First-principles data

Q: What does PET-OMAD-S+D3(BJ) (machine-learned potential) give for InGaSb2 (space group P-4m2) (2 + 2 superlattice)?
A: The Tr(κL)/3 at 300 K is 6.792 W/m·K, the κ_lat ⊥ c at 300 K is 7.537 W/m·K, the c-axis κ_lat at 300 K is 5.302 W/m·K and the average κL at 300 K (isotopically pure) is 6.837 W/m·K.
In experiments on Ga0.5In0.5Sb (alloy, F-43m), the thermal conductivity is 0.053 W/(cm K) (polycrystal, 300 K).

Task: estimate the PET-MAD-S 1.6 (machine-learned potential) result for behierite (BTaO₄).
Answer: Tr(κL)/3 at 300 K 41.17 W/m·K, κ_lat ⊥ c at 300 K 37.62 W/m·K, c-axis κ_lat at 300 K 48.29 W/m·K and average κL at 300 K (isotopically pure) 41.33 W/m·K